First-principles data

crystal  space group  system  method  remark  highest Γ-point phonon frequency [cm^-1]
AuCuIn<sub>2</sub>  P-3m1  -  PET-OMat-S (machine-learned potential)  without LO-TO splitting  198
AuCu3-type ThSn<sub>3</sub>  -  -1% isotropic strain within the (001) plane  DFT-PBEsol  without LO-TO splitting  145
SiGeC4P8  P-43m  -  PET-OMAD-S (machine-learned potential)  without LO-TO splitting  1369
NaBiTe<sub>2</sub>  P4/mmm  -  DFT-PBE  without LO-TO splitting  179